Al1 O4 Sb1 Sr1 [P21/c, no. 14] / r²SCAN / formation energy -2.6 eV per atom